Calculated properties

* Ti5VGe12 (F222): DFT (r2SCAN) volume 15.6 A^3/atom
* CaCdHf2O6 (#146): DFT (r2SCAN) volume 13.3 A^3/atom
* Cu5Be2Si2BS10 (I-4): DFT (r2SCAN) volume 16.0 A^3/atom
* Pb2CuGaO4 (#14): r2SCAN+U volume 15.5 A^3/atom
* Ba2VN3 (#64): DFT (r2SCAN) volume 18.5 A^3/atom
* SrHfV2MoO11 (Cc): DFT (r2SCAN) volume 14.8 A^3/atom
* CdZn2S3 (#9): DFT (r2SCAN) volume 21.3 A^3/atom
* TaOCl3 (#136): r2SCAN+rVV10 volume 22.6 A^3/atom